DFT results

otavite (CdCO3) (R-3c) / r²SCAN / heat of formation: -1.5 eV atom⁻¹; vs lab value: formation enthalpy -750.6 kJ/mol (otavite, 298 K)